DFT results

1. ReB3 (10-11) (P-3m1, trigonal): DFT-r2SCAN surface formation energy 3.1 J m-2
2. Ti3BeB5 (Cmcm, orthorhombic): DFT-r2SCAN magnetization M 0.0 μ_B/atom
3. ordered Mg0.75Zn0.25O2 (R-3, rhombohedral), temperature: 300: DFT-r2SCAN highest principal lattice thermal conductivity (LTC) at 300 K from an r2SCAN phonon BTE calculation 15.35 W m-1 K-1, average LTC at 300 K excluding isotope scattering, from r2SCAN Boltzmann transport calculations 15.57 W m-1 K-1, four-phonon scattering rate of heat-carrying phonons normalized to their total rate at 300 K (Boltzmann equation, r2SCAN functional) 5.0 %, thermal-conductivity-weighted median phonon mean free path at 300 K from r2SCAN BTE calculations 37.2 nm, r2SCAN-BTE κl ∥ a at 300 K 14.84 W m-1 K-1, component of the lattice thermal conductivity tensor along b at 300 K (DFT-r2SCAN, BTE) 14.84 W m-1 K-1
4. SrSn2Sb2 (R-3m, rhombohedral), start: HSE06: G0W0@HSE06 with spin-orbit coupling G0W0 class margin 0.00 eV, signed inversion gap at the G0W0 level (negative when bands are inverted) 0.00 eV
5. TaBeB (C2/m, monoclinic): DFT-r2SCAN square root of the Fermi-surface average of v_F² 7.54 10⁵ m/s, plasma energy along the a direction 3.08 eV, intraband plasma frequency for b-axis polarisation 3.15 eV, plasma frequency along the c axis 3.09 eV
6. ZrRhBi (F-43m), (100) surface: DFT-r2SCAN surface formation energy 1.5 J m-2
7. LaBiOSe2 (R-3m, rhombohedral), temperature: 300, grain: 50: r²SCAN+rVV10 highest principal lattice thermal conductivity (LTC) at 300 K from an r2SCAN phonon BTE calculation 4.08 W m-1 K-1, average LTC at 300 K excluding isotope scattering, from r2SCAN Boltzmann transport calculations 3.13 W m-1 K-1, four-phonon scattering rate of heat-carrying phonons normalized to their total rate at 300 K (Boltzmann equation, r2SCAN functional) 5.8 %, thermal-conductivity-weighted median phonon mean free path at 300 K from r2SCAN BTE calculations 26.0 nm, r2SCAN-BTE κl ∥ a at 300 K 4.08 W m-1 K-1, component of the lattice thermal conductivity tensor along b at 300 K (DFT-r2SCAN, BTE) 4.08 W m-1 K-1
8. ordered SnSe0.8S0.2 (R-3m, rhombohedral): optB86b-vdW volume per atom 27 Å³ per atom
9. Mg2W3O8 (P63mc): DFT-HSE06 calculated smallest direct band-gap energy Eg,dir 3.13 eV, calculated band-gap energy (incl. SOC) 3.00 eV, theoretical density 8.45 g/cm³, formation energy with respect to competing phases 10 meV per atom
10. Mo2Re (P-3m1, trigonal), spin-orbit: if heavy: Eliashberg theory (on r²SCAN's linear response, with PBEsol's spin-orbit correction) clean-limit coherence length (r2SCAN, with any SOC correction) 32 nm, r2SCAN Fermi-surface spread of the superconducting gap Δk, including any spin-orbit correction 36 %, product λ⟨ω²⟩ of EPC constant and mean square phonon frequency in r2SCAN, with any SOC correction 391 meV²
11. NiCu3Zn2 (P4/mmm, tetragonal): phonons alone in PBEsol, at 300 K electron MFP at 300 K 27.8 nm
12. Ni3Pt3Rh4Ir2O18 (P3, trigonal): Meep, on r²SCAN+U with the gap of HSE06 wire grid polarizer contrast ratio at 365 nm 30.7 dB, TM transmittance of the wire-grid polarizer at 365 nm 65 %
13. MgRhIn2 (Fm-3m, cubic): DFT-r2SCAN bandwidth of hyperbolic dispersion 0.00 eV, C*ab 9, CIELAB L* 75, a* (redness/greenness) -4, colour coordinate b* 8, lowest plasma energy Ep over electric-field directions 6.04 eV
14. VMo4GeB2 (105) (I4/mcm, tetragonal): DFT-r2SCAN surface formation energy 2.9 J m-2
15. SiC2 (R-3m), temperature: 900, bands: hse06, carriers: holes, doping: 19: phonons at Γ and the response to a field (r²SCAN) εs (AMSET input) 8.1, effective POP energy 22 meV
16. La8NiRh5 (101) (I-4, tetragonal), spin-paired calculation: DFT-r2SCAN surface formation energy 0.9 J m-2
17. RaSc2O4 (Pnma, orthorhombic): DFT-r2SCAN magnetization M 0.0 μ_B/atom
18. 2H delafossite CuAlO2, temperature: 300, grain: 20: DFT-HSE06 lattice part of the thermal conductivity parallel to c at 300 K (Boltzmann transport theory, HSE06 hybrid DFT) 79.46 W m-1 K-1 [measured: CuAlO2 (delafossite, R-3m): thermal conductivity = 3.5 W/(m K) (298 K)]
19. Li2MgB4 (R-3m, rhombohedral): DFT-r2SCAN volume per atom 11 Å³ per atom
20. SnP2 (P-421m): DFT-HSE06 volume per atom 23 Å³ per atom
21. ScTa3O6 (P6322, hexagonal): DFT-r2SCAN modulus of elasticity in shear 126 GPa, modulus of elasticity 307 GPa
22. LiW3O5N (Cmc21): r²SCAN+U heat of formation -1.6 eV per atom
23. ordered Hg0.5Zn0.5SiAs2 (I-4, tetragonal): DFT-r2SCAN heat of formation -0.2 eV per atom
24. Rb2ZnGeTe4 (C2/c, monoclinic): DFT-HSE06 calculated energy band gap 1.2 eV
25. HgGa2Si6Se2 (P-3m1, trigonal): DFT-HSE06 HSE06 Fermi surface complexity factor for electrons 2.9, minimum eigenvalue of the electron effective mass tensor at the HSE06 level 0.70 m_0, me* (HSE06, heaviest direction) 2.53 m_0, smallest HSE06 direct gap between the first and second conduction bands near the band edge 0.02 eV, assured HSE06 conduction-band complexity factor 2.9, assured electron density-of-states effective mass (HSE06) 1.89 m_0
26. Cu3AuO2 (R-3m, rhombohedral), temperature: 600, bands: hse06, carriers: holes, doping: 19: perturbation theory (r²SCAN+U) electronic dielectric constant supplied to AMSET 7.5
27. LiDy2Rh (Fm-3m, cubic): phonons alone in r²SCAN, at 300 K electron λ_mfp (300 K, r2SCAN) 8.3 nm
28. NiPd3O4 (Pmmm, orthorhombic): r²SCAN+U heat of formation -0.7 eV per atom
29. CuAu3Ga2Al2Te8 (P-4): strained cells' levels (r²SCAN, without spin-orbit coupling) hole deformation potential Ξh 2.0 eV
30. Hf3Ti2SnB8 (P3m1): DFT-PBEsol heat of formation -1.0 eV per atom
31. In3AsP2 (Imm2, orthorhombic), wavelength: 670, thickness: 2000, diameter: 20, bias: 3, gap: HSE06, bands: semilocal, shift: 0.55: a photodiode's simulation (drift-diffusion from r²SCAN and HSE06, with an input set by hand) (remark: with an input set by hand) photodiode 3 dB bandwidth 42.01 GHz, photodiode quantum efficiency (QE) at 670 nm 100 %, bandwidth-efficiency product 41.81 GHz, saturation photocurrent per unit area 5601.8 A/cm²
32. Y2N (10-14) (R-3m, rhombohedral): r²SCAN+rVV10 surface formation energy 1.2 J m-2